Calculations on RaAg2SiS4 (P3121) with HSE06 yield a calculated band gap of 2.79 eV. With r²SCAN, we obtain for LiNiSn (P21/m, no. 11) a magnetic moment per atom of 0.00 μ_B/atom. Calculations on CuHg(101) (P4/nmm, no. 129) with r²SCAN yield a surface formation energy of 0.53 J/m². With HSE06, we obtain for ordered Na0.5Li0.5GdSi2N4 (Pca21, no. 29) (remark: the magnetic order is undecided) a max. atomic moment of 6.92 μB, a μ_0M_s of 0.00 T and an energy by which FM order is favored over the best competing order of 0.0 meV per magnetic atom. With revTPSS, we obtain for YGa2 (P6/mmm, no. 191) a magnetic moment per atom of 0.00 μ_B/atom. With PBEsol, we obtain for Ta2PtC2 (I4/mmm) a calculated density of 16.01 g/cm3, a formation energy with respect to competing phases of 91 meV per atom and a N(EF) of 0.33 per eV per atom. With r²SCAN+rVV10, we obtain for CsSi9P3 (Pmmn, no. 59) a calculated band gap of 0.51 eV. Calculations on CsNa2AlO3 (C2/m, no. 12) with r²SCAN yield a calculated density of 3.75 g/cm3 and an energy of cohesion of 4.29 eV per atom. With r²SCAN+rVV10, we obtain for CsLuO2 (R-3m) a calculated density of 8.10 g/cm3, a formation energy with respect to competing phases of -13 meV per atom and an energy of cohesion of 5.71 eV per atom. Measurements on CsLuO2 (phase not stated) find a density of 7.8 g/cm³. With r²SCAN, we obtain for Hf2Nb3Si4 (Pnma, no. 62) a magnetic moment per atom of 0.00 μ_B/atom. With r²SCAN+rVV10, we obtain for SrPd4Sn12 (Im-3) (remark: with most of the surface rearranged) an elongation of the Wulff shape of 1, a degree of flatness of the equilibrium particle shape of 1, an area-weighted mean surface energy from the Wulff construction of 0.90 J/m², a formation energy of a 5 nm nanoparticle of -0.179 eV per atom and a Wulff shape sphericity Ψ of 0.98. With HSE06, we obtain for CaBe2N2 (P4/mbm) a calculated band gap of 2.48 eV.